| formula | case | functional | ΔE_vac (adsorbate-covered minus adsorbate-free surface) [eV] |
|---|---|---|---|
| α-cristobalite SiO2 (101) with silanol number α_OH = 4.9 nm⁻² (single silanols) | intact adsorbed AlH3(NMe3), coverage 0.61 per nm² | r2SCAN on r2SCAN+rVV10 geometries | -0.52 |